DFT results

1. Ti3V2C2N3 (R3m), +1.8% shear strain between [0001] and [1-100]: PET-OMat-S (machine-learned potential) ΔE vs. the undeformed cell 1.548 meV atom⁻¹, shear stress σ_s 2.995 GPa
2. CdZnSeTe (P3m1), +1% biaxial strain in the (0001) plane, other dimensions held: GGA-PBEsol ΔE vs. the undeformed cell 1.476 meV atom⁻¹, average in-plane normal stress (+ tensile, − compressive) 1.005 GPa
3. wurtzite beryllia (P63mc), +1% biaxial strain in the (0001) plane, other dimensions held: DFT-LDA ΔE vs. the undeformed cell 2.429 meV atom⁻¹, average in-plane normal stress (+ tensile, − compressive) 5.734 GPa
4. In4Ga3As7 (R3m), -1% biaxial strain in the (0001) plane: SevenNet-l3i5+D3(BJ) (machine-learned potential) ΔE vs. the undeformed cell 1.707 meV atom⁻¹, average in-plane normal stress (+ tensile, − compressive) -1.062 GPa